Computed values

Q: What does r2SCAN meta-GGA give for orthorhombic PdPt2Fe3 (Imma) (FM)?
A: The density of electronic states g(E) within roughly 0.4 eV on either side of the Fermi level is 0.630 states/eV per atom, the DOS spin polarization near EF is -57.28 % and the largest local spin magnetic moment μ_spin is 3.243 Bohr magnetons.

Experimentally, unstrained YCo5 (CaCu5 type, P6/mmm) has an ordered moment of 1.72 μB (for Co, 3g site, neutron diffraction).
Q: What does DFT (PBEsol) give for YCo5 (P6/mmm) (-1% uniaxial strain along [11-20])?
A: The density of electronic states g(E) within roughly 0.2 eV on either side of the Fermi level is 1.562 states/eV per atom, the DOS spin polarization near EF is -76.64 %, the largest local spin magnetic moment μ_spin is 1.462 Bohr magnetons, the energy relative to the unstrained structure is 0.577 meV/atom and the applied uniaxial stress (σ > 0 for tension) is -1.539 GPa.

When unstrained TiAl (phase not stated) is measured, the band gap is 0 eV (metallic, no gap).
Q: What does HSE06 hybrid DFT give for gamma-TiAl (P4/mmm) (+1% uniaxial strain along [001])?
A: The calculated band gap Eg is 0.00 eV.

Q: What does MACE-MPA-0 (machine-learned potential) give for rhombohedral AlCd3ScO6 (R3m) (remark: without LO-TO splitting)?
A: The top zone-centre optical mode is 634 cm⁻¹.

Q: What does DFT (PBEsol) give for SrCa4MgS6 (C2/m)?
A: The direction-averaged hole mass mh (harmonic mean) is 0.481 m_e and the median optical excitation energy is 6.163 eV.

Q: What does DFT-LDA give for triclinic ordered Zn0.5Cd0.5GeAs2 (P1)?
A: The calculated band gap Eg is 0.00 eV.

Task: estimate the DD-r²SCANH result for monoclinic C12H8AgN5Te3 (C2).
Answer: calculated lowest direct bandgap 1.778 eV

In experiments on NiSe2 (Pa-3), the formation enthalpy is -115.5 kJ/mol (298.15 K, direct reaction calorimetry).
Q: What does r2SCAN meta-GGA give for cubic nickel diselenide (Pa-3) (remark: doubtful: it includes the strain energy of another functional's geometry)?
A: The ΔEf is -0.25 eV atom⁻¹.